First-principles data

Crystal, Case, Theory, Remark, Result
cubic diamond (carbon), "Mg_C–Hᵢ center, N↑ − N↓ equivalent to 1 μB at q = 0 and 0 μB at q = -1", DFT-HSE06, -, "ΔQ in the one-dimensional configuration coordinate diagram (0/-1) 0.38 amu^½ Å; largest atom displacement on changing charge state, 0/-1 0.07 Å"
a-In–Ga–Zn–O with cation ratio In:Ga:Zn = 10:1:1, "O atom (neighbours In at 2.07 Å (which has 5 O), In at 2.07 Å (5 O), In at 2.15 Å (6 O)), defect-free melt-quenched model 6, after rearrangement to a lower-energy configuration, 1 eV broadening, energies calibrated against the measured peak of ZnO", r2SCAN with half a core hole, such values missed their lab check; a learned potential made the glass, "O K-edge absorption threshold (taken at a cross-section of 0.25 Mb) 531.07 eV; O K-edge XAS centroid (528–548 eV) 538.35 eV; E_peak (O K-edge XAS, peak 1 of 3) 533.1 eV; O K-edge absorption peak energy (2nd of 3 peaks) 535.8 eV; O K-edge XAS peak energy E_peak (3rd of 3) 539.7 eV"
CO₂ dissociation to CO + O on Ir(211) with 7.3 preadsorbed CO per nm², slab area 1.09 × 10⁻¹⁴ cm² per cell, optB88-vdW//rev-vdW-DF2, "the same calculation in rev-vdW-DF2 missed its lab check on clean surfaces' barriers; the layer has a lower arrangement that the search missed; the barrier may be too high, as the path starts above the reactants' lowest state; counts from the reactant's rearranged layer", "transition-state energy relative to the gas-phase reactant 0.52 eV; transition-state energy relative to that on the clean surface, both referenced to the gas phase 0.74 eV"
"SiO₂(101) (α-cristobalite, single SiOH: 4.9 nm⁻²)", "adsorbed product of the step O-Cu(hfac)* + HCOOH → O-Cu(O2CH)* + Hhfac (earlier: Cu(hfac)2 binds at O-H and loses hfac as Hhfac), 0.61 nm⁻² coverage", r2SCAN on r2SCAN+rVV10 geometries, the product may have lower forms, adsorbate-induced vacuum level shift relative to the adsorbate-free surface -0.24 eV